1. ScHfN2 (P4/mmm, no. 123): DFT (r2SCAN) formation energy -2.1 eV per atom
2. ordered ZnSn0.5Ge0.5N2 (Pmn21, no. 31): hybrid DFT (HSE06) lattice thermal conductivity in its best direction at 300 K by the Boltzmann equation in HSE06 49.13 W/(m K)
3. Cu3V4O12 (Im-3, no. 204): DFT (r2SCAN) bulk modulus 243 GPa
4. RaTaSe3 (P63/mmc, no. 194): r²SCAN+rVV10 bulk modulus 51 GPa
5. ordered CuIn0.5Al0.5Se0.5S1.5 (P1, no. 1): r²SCAN's bands fitted to HSE06's (with spin-orbit coupling) band gap of the bands used, in HSE06 with spin-orbit coupling 1.87 eV
6. PbNd3O6 (R-3, no. 148): hybrid DFT (HSE06) density 7.17 g/cm³, energy above competing phases 40 meV/atom
7. LaCoNiAs2 (I-4m2, no. 119): DFT (r2SCAN) bulk modulus 100 GPa
8. Al2GeS (I-42d, no. 122), gap: HSE06, wavelength: 589, thickness: 500: r²SCAN with independent particles and HSE06's gap, at long wavelengths long-wave refractive index by independent particles 2.946, long-wave birefringence by independent particles 0.066